Simulation summary

HSE06 on r2SCAN geometries run on indium zinc oxide (amorphous, 1 In per 2 Zn), O atom (bonded to 3 In and 1 Zn at 2.04 to 2.33 Å), melt-quench model no. 2, without defects (remark: such values missed their lab check; a learned potential made the glass) finished: ¹⁷O quadrupole coupling C_Q (eQV_zz/h) = -1.05 MHz
LAK on r2SCAN geometries run on amorphous InGaZnO4 (cooled at 270 K/ps), O atom (bonded to 3 In and 1 Zn; 2.72 Å from the defect) at an O vacancy holding one H (charge +1; as H on metal; the missing O was bonded to 2 In and 2 Zn; nearest metals Zn at 2.0 Å, Zn at 2.0 Å, In at 2.1 Å, Zn at 3.2 Å and Ga at 3.3 Å) (remark: such values missed their lab check; a learned potential made the glass; includes a lasting rearrangement of the glass) finished: ¹⁷O quadrupole coupling C_Q (eQV_zz/h) = -3.04 MHz